Computed values

Q: What does HSE06 hybrid DFT give for gallium on the tin site complexed with gallium on the tin site (Ga_Sn–Ga_Sn) in rutile SnO2 (charge -1, spin 1/2, about Cs symmetry, nucleus: Sn with 6 O at 2.05 to 2.09 Å, 3.76 Å from the atom with the most spin)?
A: The spin-up minus spin-down electron count in the atom's Voronoi cell is 0.000 electrons.